Calculated properties

revTPSS gives a neutral vacant chromium site in B20 CrSi (32-atom cell, Cr-rich) (remark: doubtful: it includes the strain energy of another functional's geometry) a defect formation energy of 1.88 eV.

PBE+D3(BJ) gives a 2D form of MgBr₂ an electron affinity of 2.22 eV.

PBE+D3(BJ) gives a neutral O interstitial in In3GaSe4 (P3m1) (32-atom cell, from the pure elements) a defect formation energy of -0.64 eV.

PBEsol predicts that a (112̄0) slab of hexagonal Ge₃C (P6₃mc) (7.3 Å film) (remark: doubtful: the gap is so narrow that the bands may be crossed or inverted) has a theoretical band gap of 0.14 eV.

RPBE predicts that a (110) slab of tetragonal LiCuO (I4/mmm) (12.0 Å film) (remark: doubtful: it includes the strain energy of another functional's geometry) has a surface energy of 0.32 J/m².

PW91 gives an oxygen atom occupying a fluorine lattice site in tetragonal Sr₂SbF (P4/mmm) (25% O) a theoretical gap between filled and empty levels of 0.000 eV.

PBEsol gives a (101̄0) slab of hexagonal InAlS₃ (P6₃/mmc) (13.5 Å film) a theoretical band gap of 0.77 eV.

r2SCAN predicts that a selenium atom occupying a sulfur lattice site (next to 1 Cd and 3 Zn) in trigonal ordered Cd₀.₅Zn₀.₅S (P3m1) (1 in 18) has a substitution energy of 0.12 eV.